| crystal | space group | system | method | result |
|---|---|---|---|---|
| HgZn2Te3 | Cc, no. 9 | Te self-interstitial (Te_i), under the most favorable growth conditions for the defect | r2SCAN+rVV10 with HSE06 band edges | E_form at the VBM (q = +2) 2.04 eV; E_form at the VBM (q = +1) 2.15 eV; E_form at the VBM (q = 0) 2.43 eV; E_form at the VBM (q = -1) 4.25 eV; E_form at the VBM (q = -2) 5.78 eV |
| Al4C2SeS | I-4 | F on Se's site, in the growth that favours it most | r2SCAN with HSE06 band edges | E_form at the VBM (q = +1) -0.07 eV; E_form at the VBM (q = 0) 2.17 eV; E_form at the VBM (q = -1) 5.02 eV |